Calculated properties

Formula  Space group  Functional  Volume [Å3/atom]
HfTiPt2Cu2In2  I-4, No. 82  DFT-PBEsol  17
BaSr2GaO4F  I4/mcm, No. 140  DFT-r2SCAN  15
Sc2Au  I4/mmm, No. 139  AM05  21
PbGe2Te3  P21/m  PET-OMat-S (machine-learned potential)  32